First-principles data

We ran DFT-HSE06 on Ru1 Si1 Y1 [P-6m2, no. 187] and found that its calculated band-gap energy is 0.00 eV.
We ran DFT-PBEsol on Br2 Fr1 K1 Na1 O1 Rb1 [Imm2, no. 44] and found that its calculated band-gap energy is 1.31 eV.
When In2PSb [Cm] is calculated with DFT-r2SCAN, the calculated band-gap energy is 0.18 eV.
We ran DFT-PBEsol on In1 O1 Sn3 [Pm-3m, no. 221] (-1% equibiaxial strain in (001)) and found that its calculated band-gap energy is 0.00 eV.
We ran DD-RSH-CAM on Ba4 Ge3 O12 Sn1 [P1, no. 1] and found that its calculated band-gap energy is 6.70 eV.
We ran DFT-HSE06 on As1 Cu1 Ge1 P1 [R3m, no. 160] and found that its calculated band-gap energy is 0.00 eV.
When As1 La1 Mn1 O6 [P312, no. 149] (with the lattice vectors of LaMnSbO6) is calculated with PBEsol+DMFT, the calculated band-gap energy is 2.36 eV.
We ran optPBE-vdW on B4 Pt1 Ti3 [Pmmm, no. 47] (with the lattice vectors of V3PtB4) and found that its calculated band-gap energy is 0.00 eV.